First-principles data

Formula & Symmetry & Case & Method & Result \\
\hline
Sr4MgRe2O12 & R-3m & electrons & HSE06+SOC & Seebeck coefficient at 600 K and a carrier concentration of 1e+18 cm⁻³ -774 uV/K; Seebeck coefficient at 600 K and a carrier concentration of 1e+19 cm⁻³ -575 uV/K; Seebeck coefficient at 600 K and a carrier concentration of 1e+20 cm⁻³ -377 uV/K; Seebeck coefficient at 600 K and a carrier concentration of 1e+21 cm⁻³ -180 uV/K \\
MgNi₃F₈ & R3̄m, rhombohedral & absolute temperature 600 K & r2SCAN+U+rVV10 & median group speed of heat-carrying modes in the direction of poorest heat conduction 1.2 km s⁻¹; τ_median of heat carriers along the axis of smallest κ 4.2 ps \\